Relaxed structures from a DFT study of a vacancy of Sb next to interstitial H in GaSb (F-43m)

They can include metastable forms and reference structures, such as a clean host or a free molecule. Learned potentials proposed many of the starting structures, and made any amorphous part.

A periodic cell (Ga128HSb127, charge +2), relaxed in HSE06:
256
Lattice="-12.2811 12.2811 12.2811 12.2811 -12.2811 12.2811 12.2811 12.2811 -12.2811" pbc="T T T"
Sb 10.742 10.744 -10.744
Ga 9.208 9.209 -9.21
Ga 12.271 12.273 -9.202
Ga 9.21 15.348 -9.209
Sb 10.747 7.676 -7.677
Sb 16.883 7.672 -7.673
Sb 7.677 10.746 -7.676
Sb 13.813 10.743 -7.673
Sb 10.742 13.815 -7.673
Ga 15.348 6.136 -6.138
Ga 12.277 9.208 -6.138
Ga 9.208 12.28 -6.139
Ga 6.145 15.353 -6.137
Sb 16.888 4.606 -4.606
Sb 7.681 7.685 -4.615
Sb 13.816 7.675 -4.605
Sb 4.606 10.748 -4.605
Sb 10.747 10.747 -4.606
Sb 7.677 13.817 -4.605
Sb 4.607 16.886 -4.603
Ga 21.488 3.071 -3.07
Ga 12.282 6.142 -3.072
Ga 6.116 6.17 -3.1
Ga 9.207 9.22 -3.072
Ga 15.348 9.208 -3.067
Ga 6.138 12.288 -3.074
Ga 9.211 15.348 -3.07
Ga 3.076 15.358 -3.062
Ga 6.141 18.417 -3.065
Sb 10.777 1.578 -1.567
Sb 7.718 4.637 -1.567
Sb 23.021 1.534 -1.535
Sb 13.825 4.611 -1.541
Sb 4.6 7.686 -1.537
Sb 10.752 7.685 -1.542
Sb 1.532 10.748 -1.534
Sb 7.676 10.755 -1.539
Sb 4.606 13.816 -1.533
Sb 1.534 16.886 -1.531
Sb 7.674 16.88 -1.535
Sb 4.6 19.949 -1.534
Ga 5.825 3.362 -0.292
Ga 3.041 -0.033 0.039
Ga 21.491 -0.002 0.003
Ga 12.335 3.06 0.01
Ga 18.427 3.071 -0.001
Ga 15.36 6.142 0.003
Ga 3.036 6.169 -0.019
Ga 9.2 6.195 0.01
Ga 6.129 9.235 -0.011
Ga 12.282 9.22 0.003
Ga 3.066 12.286 -0.002
Ga 9.212 12.287 -0.001
Ga -0.001 15.352 0.003
Ga 6.139 15.351 0.003
Ga 3.066 18.418 0.008
Ga -0.003 21.488 0.008
Sb 1.516 1.533 1.537
Sb 13.857 1.534 1.536
Sb 19.958 1.535 1.535
Sb 10.777 4.637 1.492
Sb 16.895 4.609 1.534
Sb 1.521 7.687 1.542
Sb 7.674 7.717 1.536
Sb 13.826 7.685 1.529
Sb 4.6 10.755 1.536
Sb 10.749 10.755 1.534
Sb 1.534 13.818 1.534
Sb 7.676 13.818 1.535
Sb -1.532 16.89 1.536
Sb 4.603 16.883 1.537
Sb 1.541 19.963 1.539
Sb 10.779 -1.586 1.593
Sb 4.622 -1.518 1.563
Sb 4.554 4.639 1.593
H 7.118 0.982 2.088
Ga 6.201 0.062 3.009
Ga 3.074 -3.066 3.08
Ga 9.171 -3.1 3.104
Ga 12.33 0.01 3.059
Ga 18.426 0.001 3.07
Ga 3.041 3.031 3.104
Ga 15.375 3.081 3.081
Ga -0.005 6.135 3.069
Ga 6.151 6.19 3.059
Ga 12.31 6.17 3.094
Ga 3.07 9.216 3.067
Ga 9.221 9.235 3.081
Ga 0.003 12.279 3.063
Ga 6.141 12.286 3.069
Ga 3.068 15.349 3.071
Ga 9.208 15.351 3.072
Ga 0.003 18.425 3.071
Ga 6.132 18.411 3.079
Ga 9.503 3.362 3.386
Sb 7.648 -1.518 4.588
Sb 13.821 -1.542 4.612
Sb 4.622 1.508 4.589
Sb 16.895 1.534 4.61
Sb -4.606 4.603 4.604
Sb 1.527 4.605 4.611
Sb 13.826 4.607 4.611
Sb -1.536 7.673 4.603
Sb 4.598 7.681 4.612
Sb 10.747 7.686 4.611
Sb 1.534 10.747 4.603
Sb 7.674 10.755 4.61
Sb -1.532 13.817 4.596
Sb 4.605 13.818 4.605
Sb 1.536 16.887 4.604
Sb 7.674 16.883 4.608
Sb 10.779 1.477 4.656
Sb 7.617 4.639 4.656
Ga 9.202 -6.144 6.144
Ga 15.341 -6.133 6.131
Ga 6.13 -3.066 6.136
Ga 12.273 -3.071 6.141
Ga 18.415 -3.064 6.134
Ga 3.074 -0.01 6.136
Ga 15.356 0.003 6.14
Ga -0.004 3.062 6.144
Ga -3.064 6.132 6.135
Ga 3.069 6.133 6.141
Ga -6.138 9.211 6.135
Ga 0.007 9.201 6.131
Ga 6.144 9.216 6.14
Ga -3.06 12.27 6.116
Ga 3.076 12.275 6.134
Ga 9.213 12.286 6.145
Ga 0.001 15.348 6.131
Ga 6.139 15.349 6.142
Ga -3.074 18.423 6.131
Ga 9.171 -0.033 6.17
Ga 6.107 3.031 6.169
Ga 12.309 3.089 6.174
Ga 15.36 6.148 6.15
Ga 9.229 6.169 6.174
Ga 12.289 9.22 6.15
Sb -4.607 13.815 7.635
Sb 10.741 -7.676 7.676
Sb 7.671 -4.599 7.669
Sb 13.812 -4.604 7.674
Sb 4.602 -1.538 7.679
Sb 10.745 -1.541 7.683
Sb 1.541 1.531 7.669
Sb 7.673 1.533 7.694
Sb 13.827 1.528 7.689
Sb -1.536 4.601 7.676
Sb 4.6 4.605 7.683
Sb 10.747 4.607 7.69
Sb -4.613 7.662 7.665
Sb 1.537 7.672 7.674
Sb 7.669 7.687 7.689
Sb 13.818 7.678 7.679
Sb -1.535 10.74 7.665
Sb 4.607 10.747 7.676
Sb 10.745 10.748 7.678
Sb 1.544 13.822 7.666
Sb 7.676 13.818 7.676
Sb -1.529 16.893 7.666
Ga 6.139 -6.137 9.207
Ga 12.27 -6.133 9.204
Ga 9.202 -3.074 9.214
Ga 15.341 -3.061 9.203
Ga 0.003 -0.001 9.207
Ga 6.132 -0.009 9.221
Ga 12.275 0.001 9.215
Ga 3.066 3.062 9.214
Ga 9.211 3.07 9.225
Ga 0.007 6.13 9.203
Ga 6.142 6.135 9.215
Ga 12.288 6.148 9.221
Ga -9.212 9.21 9.219
Ga -3.052 9.177 9.182
Ga 3.079 9.201 9.203
Ga 9.217 9.217 9.219
Ga -6.13 12.292 9.162
Ga 0.029 12.257 9.181
Ga 6.147 12.279 9.208
Ga 12.276 12.283 9.216
Ga -3.081 15.341 9.156
Ga 3.079 15.348 9.209
Sb 7.674 -7.672 10.742
Sb 13.801 -7.674 10.745
Sb 4.606 -4.605 10.745
Sb 10.741 -4.606 10.746
Sb 1.536 -1.534 10.745
Sb 7.674 -1.538 10.749
Sb -1.532 1.534 10.742
Sb 4.603 1.533 10.749
Sb 1.535 4.601 10.746
Sb -1.534 7.661 10.744
Sb 4.607 7.673 10.747
Sb -4.664 10.695 10.713
Sb 1.545 10.74 10.745
Sb 7.676 10.747 10.748
Sb 13.808 10.741 10.747
Sb -7.727 13.758 10.713
Sb 4.614 13.817 10.742
Sb 10.745 1.534 10.752
Sb 7.675 4.605 10.752
Sb 10.745 7.675 10.751
Ga -2.779 11.965 11.989
Ga 12.267 -9.211 12.281
Ga 9.207 -6.141 12.28
Ga 6.139 -3.072 12.283
Ga 12.272 -3.065 12.274
Ga 3.068 -0.001 12.283
Ga 9.207 -0.002 12.281
Ga -0.001 3.067 12.28
Ga 6.139 3.067 12.281
Ga -3.071 6.126 12.281
Ga 3.076 6.132 12.274
Ga 9.211 6.14 12.284
Ga -6.175 9.182 12.32
Ga 0.028 9.177 12.262
Ga 6.145 9.207 12.279
Ga 3.094 12.27 12.27
Sb 10.74 -7.676 13.817
Sb 7.676 -4.606 13.814
Sb 4.605 -1.535 13.815
Sb 10.743 -1.534 13.816
Sb 1.534 1.536 13.814
Sb 7.676 1.535 13.815
Sb -1.536 4.599 13.817
Sb 4.606 4.603 13.816
Sb -4.608 7.657 13.818
Sb 1.546 7.662 13.823
Sb 7.677 7.675 13.816
Sb 4.614 10.741 13.817
Ga 9.212 -3.075 15.346
Ga 6.141 0 15.347
Ga 3.066 3.072 15.346
Ga 9.212 3.071 15.345
Ga -0.006 6.135 15.35
Ga 6.138 6.144 15.344
Ga 3.075 9.211 15.348
Ga 6.147 -6.138 15.353
Ga 3.076 -3.064 15.357
Ga 0.003 0.007 15.353
Sb 4.607 -4.606 16.886
Sb 1.535 -1.533 16.886
Sb 7.674 -1.54 16.878
Sb -1.537 1.535 16.885
Sb 4.601 1.534 16.878
Sb 1.532 4.604 16.884
Sb 7.676 4.609 16.877
Sb -1.536 7.668 16.892
Sb 4.606 7.675 16.884
Ga 3.07 0.003 18.416
Ga -0.009 3.077 18.416
Ga 6.129 3.081 18.397
Sb 1.521 1.529 19.946
Sb 4.6 4.606 19.946
Sb 4.598 -1.542 19.951
Ga 3.036 3.089 21.464

A periodic cell (Ga128HSb127), relaxed in HSE06:
256
Lattice="-12.2811 12.2811 12.2811 12.2811 -12.2811 12.2811 12.2811 12.2811 -12.2811" pbc="T T T"
Sb 10.738 10.759 -10.74
Ga 9.207 9.226 -9.197
Ga 12.267 12.29 -9.193
Ga 9.203 15.343 -9.199
Sb 10.741 7.689 -7.667
Sb 7.661 10.752 -7.658
Sb 7.669 16.877 -7.661
Sb 10.712 13.808 -7.64
Ga 15.363 6.183 -6.116
Ga 6.132 9.217 -6.117
Ga 12.273 9.226 -6.127
Ga 9.154 12.288 -6.081
Ga 6.133 15.344 -6.115
Sb 16.885 4.614 -4.604
Sb 7.674 7.671 -4.602
Sb 13.813 7.699 -4.589
Sb 4.589 10.753 -4.569
Sb 10.729 10.753 -4.587
Sb 4.594 16.862 -4.566
Sb 7.587 13.8 -4.514
Ga 6.14 6.136 -3.067
Ga 12.276 6.13 -3.089
Ga 18.421 6.138 -3.067
Ga 9.187 9.218 -3.057
Ga 12.272 12.285 -3.056
Ga 9.185 15.348 -3.056
Ga 6.143 18.416 -3.063
Ga 3.065 9.209 -3.042
Ga 3.096 15.28 -3.012
Ga 5.989 12.308 -2.911
Sb 1.594 16.94 -1.557
Sb 1.542 4.588 -1.537
Sb 7.685 4.596 -1.548
Sb 13.814 4.605 -1.543
Sb 19.941 4.584 -1.537
Sb 4.598 7.663 -1.525
Sb 10.737 7.67 -1.544
Sb 1.505 10.717 -1.488
Sb 7.642 10.754 -1.513
Sb 10.731 13.816 -1.525
Sb 7.637 16.859 -1.515
Sb 4.337 13.719 -1.255
Ga 21.483 0.005 -0.001
Ga 6.149 3.064 -0.01
Ga 12.279 3.073 -0.006
Ga 18.405 3.056 -0.003
Ga 3.061 6.129 0.01
Ga 9.197 6.147 -0.002
Ga 15.349 6.137 -0.001
Ga 6.093 9.233 0.012
Ga 12.274 9.203 -0.003
Ga 9.19 12.285 0.014
Ga 6.06 15.324 0.009
Ga 3.104 18.462 0.045
Ga 0.002 21.519 0.003
Ga 2.521 12.236 0.508
Sb 4.615 -1.523 1.531
Sb 10.758 -1.529 1.532
Sb 16.88 -1.534 1.538
Sb 1.536 1.53 1.536
Sb 7.686 1.534 1.53
Sb 13.818 1.54 1.533
Sb 19.947 1.533 1.539
Sb -1.538 4.588 1.543
Sb 4.609 4.59 1.531
Sb 10.742 4.61 1.533
Sb 16.887 4.605 1.536
Sb 1.534 7.673 1.535
Sb 7.651 7.684 1.535
Sb 13.815 7.673 1.535
Sb -1.488 10.717 1.506
Sb 10.737 10.74 1.531
Sb 7.645 13.818 1.539
Sb 1.539 19.994 1.54
Sb 4.536 10.756 1.568
Sb -1.557 16.94 1.594
Sb 4.636 16.933 1.57
H 2.111 14.605 2.112
Ga 0.506 12.237 2.523
Ga 9.227 -3.058 3.071
Ga 3.08 -3.045 3.08
Ga 6.151 0.006 3.07
Ga 12.296 -0.003 3.071
Ga 18.413 0.001 3.077
Ga 3.072 3.064 3.073
Ga 9.225 3.061 3.07
Ga 15.354 3.07 3.074
Ga 0.009 6.129 3.062
Ga 6.154 6.113 3.069
Ga 12.28 6.14 3.071
Ga 3.112 9.15 3.113
Ga -3.043 9.209 3.065
Ga 9.197 9.211 3.068
Ga 15.354 9.199 3.077
Ga 6.105 12.283 3.076
Ga 12.275 12.276 3.062
Ga -3.013 15.28 3.096
Ga 9.195 15.349 3.062
Ga 3.06 15.425 3.061
Ga 0.045 18.462 3.104
Sb -1.255 13.72 4.338
Sb 1.567 10.756 4.536
Sb 4.614 -4.578 4.615
Sb 10.749 -4.606 4.606
Sb 16.897 -4.612 4.615
Sb 1.53 -1.523 4.616
Sb 7.685 -1.528 4.608
Sb 13.824 -1.543 4.61
Sb 4.609 1.531 4.61
Sb 10.76 1.53 4.609
Sb 16.881 1.535 4.617
Sb 1.53 4.59 4.61
Sb 7.691 4.589 4.608
Sb 13.82 4.608 4.61
Sb 4.629 7.616 4.63
Sb -1.526 7.663 4.599
Sb 10.741 7.678 4.602
Sb 7.658 10.745 4.599
Sb -4.569 10.753 4.59
Sb 10.736 13.809 4.592
Sb 4.582 13.853 4.583
Sb -4.567 16.861 4.595
Sb 1.569 16.934 4.637
Ga -2.912 12.307 5.989
Ga 9.214 -6.143 6.14
Ga 15.355 -6.143 6.148
Ga 6.148 -3.054 6.148
Ga 12.287 -3.079 6.144
Ga 9.223 -0.002 6.144
Ga 6.144 3.068 6.144
Ga 12.291 3.067 6.145
Ga -3.067 6.136 6.141
Ga 9.211 6.142 6.14
Ga -6.117 9.217 6.133
Ga 0.012 9.233 6.094
Ga 6.138 9.201 6.139
Ga 12.275 9.218 6.133
Ga 3.076 12.283 6.106
Ga 9.196 12.281 6.13
Ga -6.115 15.344 6.133
Ga 0.008 15.324 6.061
Ga 6.127 15.36 6.127
Ga -3.064 18.416 6.144
Ga 3.07 0.006 6.152
Ga 15.35 -0.006 6.152
Ga -0.011 3.064 6.15
Ga 3.068 6.113 6.155
Ga 15.359 6.126 6.16
Sb -1.513 10.754 7.642
Sb -4.514 13.8 7.588
Sb 1.538 13.818 7.645
Sb -1.516 16.859 7.637
Sb 7.672 -4.61 7.672
Sb 13.816 -4.61 7.689
Sb 4.607 -1.528 7.685
Sb 10.745 -1.549 7.679
Sb 1.529 1.534 7.687
Sb 7.678 1.528 7.679
Sb 13.817 1.532 7.688
Sb -1.548 4.596 7.685
Sb 4.607 4.589 7.691
Sb 10.755 4.61 7.676
Sb -4.603 7.671 7.675
Sb 1.534 7.684 7.652
Sb 7.678 7.674 7.678
Sb 13.826 7.693 7.668
Sb 4.599 10.745 7.658
Sb -7.658 10.752 7.662
Sb 10.741 10.753 7.668
Sb 7.662 13.819 7.663
Sb -7.662 16.877 7.669
Ga 12.284 -6.178 9.194
Ga 3.071 -3.058 9.227
Ga 9.211 -3.092 9.211
Ga 6.144 -0.002 9.223
Ga 12.312 -0.043 9.205
Ga 3.069 3.061 9.226
Ga 9.201 3.087 9.202
Ga -0.003 6.147 9.198
Ga 6.139 6.142 9.211
Ga 12.271 6.177 9.198
Ga -9.198 9.226 9.208
Ga -3.058 9.218 9.188
Ga 3.067 9.211 9.197
Ga 9.204 9.224 9.204
Ga -6.082 12.288 9.155
Ga 0.014 12.285 9.19
Ga 6.13 12.281 9.197
Ga -9.2 15.343 9.203
Ga -3.057 15.348 9.185
Ga 3.061 15.349 9.195
Ga 9.202 15.343 9.203
Sb 10.716 -4.68 10.717
Sb 7.678 -1.549 10.745
Sb 10.725 1.478 10.725
Sb 1.532 4.61 10.743
Sb -7.667 7.689 10.742
Sb -1.544 7.67 10.738
Sb 4.601 7.678 10.742
Sb 10.747 7.702 10.748
Sb 1.53 10.74 10.737
Sb -10.74 10.759 10.739
Sb -4.587 10.753 10.729
Sb 7.667 10.753 10.741
Sb -7.641 13.808 10.713
Sb -1.526 13.816 10.732
Sb 4.591 13.809 10.736
Sb 10.741 13.813 10.742
Sb 4.605 -4.606 10.75
Sb 1.531 -1.529 10.759
Sb 4.609 1.53 10.761
Sb 7.676 4.61 10.756
Ga 12.009 3.363 12.01
Ga 12.228 -3.148 12.229
Ga 12.279 -9.219 12.28
Ga 9.193 -6.178 12.284
Ga 6.143 -3.079 12.288
Ga 3.071 -0.003 12.297
Ga 9.204 -0.043 12.313
Ga -0.007 3.073 12.279
Ga 6.144 3.067 12.292
Ga -3.09 6.13 12.277
Ga 3.07 6.14 12.28
Ga 9.197 6.177 12.271
Ga -6.128 9.226 12.274
Ga -0.004 9.203 12.275
Ga 6.132 9.218 12.275
Ga -9.194 12.29 12.268
Ga -3.057 12.285 12.273
Ga 3.061 12.276 12.276
Sb 7.689 -4.61 13.816
Sb 4.609 -1.543 13.825
Sb 1.533 1.54 13.819
Sb 7.688 1.532 13.818
Sb -1.543 4.605 13.815
Sb 4.609 4.608 13.82
Sb -4.59 7.699 13.814
Sb 1.535 7.673 13.816
Sb 7.667 7.693 13.827
Ga -0.002 6.137 15.349
Ga 6.147 -6.143 15.356
Ga 6.151 -0.006 15.35
Ga 3.073 3.07 15.355
Ga 6.159 6.126 15.359
Ga -6.117 6.182 15.364
Ga 3.077 9.199 15.354
Sb 4.614 -4.612 16.898
Sb 1.537 -1.534 16.881
Sb 4.617 1.535 16.882
Sb -4.604 4.614 16.886
Sb 1.535 4.605 16.888
Ga 3.077 0.001 18.414
Ga -0.004 3.056 18.406
Sb 1.539 1.533 19.948
Sb -1.538 4.584 19.942
Ga -0.002 0.005 21.484

A periodic cell (Ga128HSb127, charge +2), relaxed in DD-r2SCAN (6.5% exact exchange):
256
Lattice="-12.2438 12.2438 12.2438 12.2438 -12.2438 12.2438 12.2438 12.2438 -12.2438" pbc="T T T"
Sb 10.708 10.71 -10.71
Ga 9.179 9.18 -9.181
Ga 12.233 12.235 -9.174
Ga 9.181 15.301 -9.18
Sb 10.713 7.653 -7.653
Sb 7.652 10.712 -7.65
Sb 7.651 16.833 -7.651
Sb 16.831 7.649 -7.648
Sb 13.77 10.71 -7.648
Sb 10.708 13.772 -7.649
Ga 15.301 6.117 -6.118
Ga 12.239 9.179 -6.118
Ga 9.179 12.242 -6.119
Ga 6.125 15.306 -6.116
Sb 16.835 4.592 -4.591
Sb 7.657 7.659 -4.598
Sb 13.773 7.651 -4.59
Sb 4.591 10.714 -4.59
Sb 10.713 10.714 -4.591
Sb 7.652 13.774 -4.59
Sb 4.592 16.833 -4.588
Ga 21.422 3.061 -3.059
Ga 6.097 6.146 -3.085
Ga 12.244 6.122 -3.061
Ga 9.178 9.191 -3.061
Ga 15.301 9.179 -3.056
Ga 6.118 12.249 -3.063
Ga 3.064 15.31 -3.052
Ga 9.182 15.3 -3.059
Ga 6.121 18.36 -3.054
Ga 3.058 21.424 -3.052
Sb 10.738 1.572 -1.555
Sb 7.694 4.616 -1.555
Sb 22.95 1.529 -1.529
Sb 13.782 4.597 -1.536
Sb 4.585 7.661 -1.53
Sb 10.718 7.661 -1.536
Sb 1.526 10.714 -1.528
Sb 7.651 10.721 -1.533
Sb 4.59 13.773 -1.528
Sb 1.528 16.834 -1.525
Sb 7.65 16.828 -1.529
Sb 4.584 19.888 -1.528
Ga 5.824 3.334 -0.272
Ga 3.032 -0.033 0.039
Ga 21.425 -0.003 0.004
Ga 12.296 3.051 0.01
Ga 18.37 3.061 0
Ga 3.029 6.145 -0.017
Ga 15.312 6.122 0.004
Ga 9.172 6.174 0.01
Ga 6.11 9.205 -0.009
Ga 12.244 9.191 0.004
Ga 3.055 12.248 -0.001
Ga 9.183 12.249 0
Ga -0.003 15.305 0.005
Ga 6.118 15.303 0.004
Ga 3.055 18.362 0.009
Ga -0.005 21.422 0.009
Sb 1.512 1.527 1.534
Sb 13.812 1.528 1.533
Sb 19.896 1.53 1.532
Sb 10.738 4.616 1.489
Sb 16.843 4.594 1.531
Sb 1.517 7.66 1.538
Sb 7.65 7.69 1.533
Sb 13.78 7.659 1.526
Sb -1.533 10.712 1.532
Sb 4.585 10.721 1.533
Sb 10.715 10.721 1.531
Sb 1.529 13.775 1.531
Sb 7.651 13.774 1.532
Sb -1.528 16.838 1.533
Sb 4.588 16.831 1.533
Sb 1.537 19.903 1.536
Sb 10.74 -1.576 1.588
Sb 4.61 -1.511 1.558
Sb 4.546 4.618 1.588
H 7.105 0.984 2.077
Ga 6.189 0.068 2.994
Ga 3.066 -3.055 3.072
Ga 9.144 -3.09 3.095
Ga 12.29 0.009 3.052
Ga 18.368 -0.001 3.062
Ga 3.032 3.023 3.095
Ga 15.327 3.07 3.072
Ga -0.006 6.115 3.061
Ga 12.268 6.146 3.086
Ga 6.13 6.169 3.052
Ga 3.059 9.187 3.059
Ga 9.191 9.205 3.072
Ga 0.001 12.241 3.056
Ga 6.12 12.247 3.062
Ga 3.058 15.301 3.063
Ga 9.179 15.303 3.064
Ga 0.003 18.369 3.063
Ga 6.112 18.355 3.07
Ga 9.455 3.334 3.358
Sb 10.711 -4.6 4.598
Sb 16.834 -4.593 4.591
Sb 7.625 -1.511 4.573
Sb 13.778 -1.538 4.6
Sb 4.61 1.504 4.573
Sb 10.74 1.473 4.637
Sb 16.842 1.528 4.597
Sb 1.521 4.59 4.598
Sb 7.594 4.618 4.637
Sb 13.783 4.591 4.598
Sb -1.533 7.649 4.591
Sb 4.583 7.657 4.6
Sb 10.712 7.661 4.598
Sb 1.528 10.713 4.591
Sb 7.65 10.721 4.597
Sb -1.528 13.774 4.583
Sb 4.589 13.775 4.593
Sb 10.71 13.773 4.593
Sb 1.53 16.835 4.591
Sb 7.649 16.831 4.595
Ga 9.173 -6.126 6.127
Ga 15.294 -6.116 6.115
Ga 6.111 -3.055 6.116
Ga 12.234 -3.063 6.124
Ga 18.358 -3.057 6.118
Ga 3.066 -0.01 6.116
Ga 15.308 0.002 6.123
Ga -0.005 3.052 6.127
Ga -3.056 6.113 6.119
Ga 3.058 6.113 6.124
Ga 15.312 6.128 6.133
Ga -6.12 9.182 6.118
Ga 0.006 9.172 6.115
Ga 6.123 9.187 6.123
Ga 12.249 9.19 6.133
Ga -3.053 12.233 6.099
Ga 3.064 12.236 6.118
Ga 9.183 12.248 6.127
Ga 0 15.301 6.114
Ga 6.119 15.301 6.125
Ga -3.065 18.366 6.114
Ga 9.144 -0.033 6.151
Ga 6.088 3.023 6.151
Ga 12.267 3.079 6.154
Ga 9.2 6.145 6.154
Sb 7.647 -4.584 7.646
Sb 1.537 1.525 7.646
Sb -4.6 7.639 7.645
Sb -1.532 10.707 7.644
Sb -4.594 13.772 7.614
Sb 1.536 13.779 7.646
Sb -1.526 16.841 7.644
Sb 10.707 -7.654 7.654
Sb 13.769 -4.591 7.652
Sb 4.587 -1.534 7.656
Sb 10.711 -1.537 7.661
Sb 7.649 1.527 7.671
Sb 13.781 1.523 7.666
Sb -1.533 4.586 7.654
Sb 4.584 4.59 7.661
Sb 10.712 4.591 7.668
Sb 1.531 7.648 7.652
Sb 7.644 7.66 7.666
Sb 13.774 7.653 7.657
Sb 4.591 10.713 7.654
Sb 10.711 10.714 7.656
Sb 7.651 13.775 7.654
Ga -6.114 12.253 9.136
Ga -3.072 15.295 9.131
Ga 6.12 -6.119 9.18
Ga 12.232 -6.116 9.177
Ga 9.173 -3.066 9.187
Ga 15.294 -3.053 9.177
Ga 0.003 -0.002 9.18
Ga 6.112 -0.009 9.194
Ga 12.237 0 9.189
Ga 3.055 3.052 9.187
Ga 9.181 3.059 9.198
Ga 0.005 6.11 9.177
Ga 6.121 6.115 9.189
Ga 12.249 6.128 9.195
Ga -3.044 9.151 9.16
Ga 3.068 9.172 9.177
Ga 9.188 9.186 9.192
Ga 0.024 12.219 9.159
Ga 6.127 12.241 9.181
Ga 12.238 12.244 9.19
Ga 3.069 15.301 9.182
Sb 13.758 -7.653 10.714
Sb 7.65 -7.649 10.711
Sb 4.591 -4.591 10.713
Sb 10.707 -4.593 10.715
Sb 1.53 -1.53 10.713
Sb 7.649 -1.534 10.718
Sb -1.528 1.529 10.711
Sb 4.588 1.528 10.718
Sb 10.712 1.529 10.721
Sb 1.528 4.586 10.715
Sb 7.65 4.59 10.72
Sb -1.531 7.637 10.714
Sb 4.592 7.649 10.716
Sb 10.711 7.651 10.719
Sb -4.65 10.668 10.687
Sb 1.539 10.707 10.714
Sb 7.651 10.712 10.716
Sb 13.765 10.707 10.715
Sb -7.698 13.717 10.687
Sb 4.599 13.774 10.711
Ga -2.789 11.947 11.971
Ga 12.228 -9.184 12.245
Ga 9.178 -6.124 12.244
Ga 6.119 -3.064 12.247
Ga 12.235 -3.058 12.238
Ga 3.058 -0.002 12.247
Ga 9.179 -0.003 12.246
Ga -0.003 3.057 12.244
Ga 6.118 3.057 12.246
Ga -3.063 6.107 12.246
Ga 3.064 6.113 12.239
Ga 9.182 6.12 12.248
Ga 0.023 9.151 12.226
Ga 6.125 9.178 12.243
Ga 3.083 12.233 12.235
Ga -6.156 9.154 12.282
Sb 10.706 -7.654 13.776
Sb 7.651 -4.593 13.774
Sb 4.589 -1.532 13.774
Sb 1.528 1.53 13.774
Sb 7.651 1.53 13.774
Sb -1.532 4.585 13.776
Sb 4.59 4.589 13.775
Sb -4.595 7.634 13.778
Sb 1.538 7.639 13.782
Sb 7.652 7.651 13.775
Sb 4.598 10.708 13.777
Ga 6.127 -6.12 15.308
Ga 3.064 -3.057 15.312
Ga 9.183 -3.066 15.301
Ga 0.001 0.006 15.308
Ga 6.12 -0.001 15.302
Ga 3.055 3.062 15.301
Ga 9.183 3.061 15.3
Ga -0.007 6.116 15.305
Ga 6.118 6.124 15.299
Ga 3.064 9.182 15.303
Sb 4.591 -4.593 16.836
Sb 1.528 -1.53 16.836
Sb 7.65 -1.536 16.828
Sb 4.585 1.528 16.828
Sb 1.526 4.589 16.834
Sb 7.651 4.594 16.827
Ga 6.11 3.07 18.343
Ga 3.059 0.002 18.362
Ga -0.009 3.066 18.363
Sb 4.583 -1.539 19.892
Sb 1.517 1.523 19.889
Sb 4.585 4.591 19.887
Ga 3.029 3.079 21.403
